DFT results

4H-SiC (P63mc), F on C's site next to Sc on Si's site, 4H polytype, charge +1, spin 1/2, on the hexagonal site of C and the quasi-cubic site of Si, about Cs symmetry, nucleus: F with 2 Si at 1.88 to 1.89 Å and 1 Sc at 2.12 Å, part of the defect, 2.66 Å from the atom with the most spin by HSE (remark: in a test radical the isotropic part was over 25% off the all-electron value) → ¹⁹F hyperfine A-tensor eigenvalue with the smallest absolute value 737 MHz, ¹⁹F hyperfine A-tensor eigenvalue with the second-largest absolute value 741 MHz, largest-magnitude principal value of the ¹⁹F hyperfine tensor 979 MHz, A_FC^core(¹⁹F) -40.3 MHz
hexagonal germania, F-F pair (F_{O}–F_{O}), charge +1, spin 1/2, about C1 symmetry, nucleus: F with 1 Ge at 1.72 Å, part of the defect, 3.2 Å from the atom with the most spin by HSE (remark: this charge is never the stable one; in a test radical the isotropic part was over 25% off the all-electron value) → ¹⁹F hyperfine A-tensor eigenvalue with the smallest absolute value 2.70 MHz, ¹⁹F hyperfine A-tensor eigenvalue with the second-largest absolute value 2.87 MHz, largest-magnitude principal value of the ¹⁹F hyperfine tensor 7.48 MHz, A_FC^core(¹⁹F) -0.12 MHz
corundum (aluminum oxide), Ge-F pair (Ge_{Al}–F_{O}), charge -1, spin 1/2, about C1 symmetry, nucleus: F with 3 Al at 1.80 to 2.02 Å, part of the defect, 2.24 Å from the atom with the most spin by HSE (remark: this charge is never the stable one; in a test radical the isotropic part was over 25% off the all-electron value) → ¹⁹F hyperfine A-tensor eigenvalue with the smallest absolute value -50.9 MHz, ¹⁹F hyperfine A-tensor eigenvalue with the second-largest absolute value -112 MHz, largest-magnitude principal value of the ¹⁹F hyperfine tensor -133 MHz, A_FC^core(¹⁹F) -8.00 MHz
anatase titania (I4₁/amd), Y-F pair (Y_{Ti}–F_{O}), charge +1, spin 1/2, about C2v symmetry, nucleus: F with 2 Ti at 2.16 to 2.18 Å and 1 Y at 2.22 Å, part of the defect, 4.55 Å from the atom with the most spin by HSE (remark: a lower, rearranged state exists; in a test radical the isotropic part was over 25% off the all-electron value) → ¹⁹F hyperfine A-tensor eigenvalue with the smallest absolute value -3.53 MHz, ¹⁹F hyperfine A-tensor eigenvalue with the second-largest absolute value -3.67 MHz, largest-magnitude principal value of the ¹⁹F hyperfine tensor -3.91 MHz, A_FC^core(¹⁹F) 0.58 MHz